First-principles data

Crystal & Functional & Remark & Result \\
\hline
the asymmetric 40.5° grain boundary (5 -14 3)/(-5 -13 6) (Σ23) in fcc Cu & r²SCAN & - & area-normalised excess volume 0.26 Å; shortest copper-copper distance 2.27 Å \\
asymmetric 54.0° grain boundary (-2 -11 8)/(-4 -1 2) (Σ63) in CsCl-type RuAl & r²SCAN & a lower structure may exist & area-normalised excess volume 0.32 Å; shortest aluminum-aluminum distance 2.49 Å; closest Al-Ru approach 2.35 Å; shortest ruthenium-ruthenium distance 2.52 Å \\